DFT results

We ran HSE06 on r2SCAN geometries on an In atom (bonded to 6 O; 2.36 Å from the defect) at an O vacancy (charge +2; the missing O was bonded to 1 In and 2 Ga; nearest metals Ga at 2.1 Å, Ga at 2.3 Å, In at 2.4 Å, Ga at 3.1 Å and Ga at 3.2 Å) in amorphous indium gallium oxide with an atomic In:Ga ratio of 1:5 (remark: such values missed their lab check, which had only other elements; a learned potential made the glass; includes a lasting rearrangement of the glass) and found that its ¹¹⁵In C_Q is 301 MHz.
When an In atom (bonded to 6 O; to 5 O without the defect; 2.49 Å from the defect) at interstitial H (charge +1; as a hydroxyl; nearest metals In at 2.5 Å, In at 2.5 Å, In at 2.6 Å, In at 2.7 Å and In at 3.5 Å) in amorphous indium zinc oxide with an atomic In:Zn ratio of 1:2 is calculated with HSE06 on r2SCAN geometries (remark: such values missed their lab check, which had only other elements; a learned potential made the glass; includes a lasting rearrangement of the glass), the ¹¹⁵In C_Q is -195 MHz.
We ran r2SCAN on an In atom (neighbours O at 2.09, 2.12, 2.15, 2.21 and 2.28 Å; nearest metal Zn at 3.25 Å; 2.61 Å from the defect) at interstitial H (charge +1; as a hydroxyl; nearest metals In at 2.6 Å, In at 2.6 Å, In at 2.6 Å, In at 2.7 Å and Zn at 2.8 Å) in amorphous In-Zn oxide (In:Zn = 2:1) (remark: such values missed their lab check, which had only other elements; a learned potential made the glass; includes a lasting rearrangement of the glass) and found that its ¹¹⁵In C_Q is 143 MHz and its quadrupole asymmetry parameter η is 0.48.
When an In atom (bonded to 6 O; 3.69 Å from the defect) at an O vacancy holding one H (charge +1; as H on metal; the missing O was bonded to 1 In, 1 Ga and 2 Zn; nearest metals Ga at 1.8 Å, Zn at 2.2 Å, In at 2.5 Å, Zn at 2.9 Å and Ga at 3.2 Å) in amorphous In-Ga-Zn oxide (In:Ga:Zn = 1:1:2) is calculated with HSE06 on r2SCAN geometries (remark: such values missed their lab check, which had only other elements; a learned potential made the glass), the ¹¹⁵In C_Q is -175 MHz.
When an In atom (bonded to 5 O and 1 H; to 5 O without the defect; 1.90 Å from the defect) at interstitial H (charge -1; as H on metal; nearest metals In at 1.8 Å, In at 1.9 Å, In at 2.8 Å, Ga at 3.1 Å and In at 3.5 Å) in amorphous phase of In-Ga-Zn-O with 5:1:6 cation stoichiometry is calculated with HSE06 on r2SCAN geometries (remark: such values missed their lab check, which had only other elements; a learned potential made the glass; usually not the lowest form at this charge; includes a lasting rearrangement of the glass), the ¹¹⁵In C_Q is -286 MHz.
We ran LAK on r2SCAN geometries on an In atom (bonded to 6 O; 3.57 Å from the defect) at interstitial H (charge -1; as H on metal; nearest metals Zn at 1.7 Å, In at 1.9 Å, In at 2.3 Å, In at 3.1 Å and In at 3.4 Å) in amorphous indium zinc oxide with an atomic In:Zn ratio of 5:1 (remark: such values missed their lab check, which had only other elements; a learned potential made the glass; usually not the lowest form at this charge) and found that its ¹¹⁵In C_Q is 168 MHz.
When an In atom (bonded to 6 O; 3.10 Å from the defect) at interstitial H (charge -1; as a hydroxyl; nearest metals Ga at 2.3 Å, Ga at 2.5 Å, Ga at 2.5 Å, Ga at 2.6 Å and Ga at 2.7 Å) in amorphous phase of In-Ga-Zn-O with 1:4:1 cation stoichiometry is calculated with LAK on r2SCAN geometries (remark: such values missed their lab check, which had only other elements; a learned potential made the glass; it may ionize in a larger cell; metals trap two of the electrons, and in HSE06 such forms are almost never as stable as charge +1), the ¹¹⁵In C_Q is -82 MHz.
When an In atom (neighbours O at 2.16, 2.19, 2.24, 2.24 and 2.29 Å; H at 1.89 Å; nearest metal In at 3.29 Å; 1.89 Å from the defect) at an O vacancy holding one H (charge +1; as H on metal; the missing O was bonded to 4 In; nearest metals In at 2.0 Å, In at 2.2 Å, In at 2.3 Å, In at 2.6 Å and In at 3.6 Å) in amorphous indium gallium oxide with an atomic In:Ga ratio of 2:1 is calculated with LAK on r2SCAN geometries (remark: such values missed their lab check, which had only other elements; a learned potential made the glass), the ¹¹⁵In C_Q is 80 MHz and the quadrupole asymmetry parameter η is 0.33.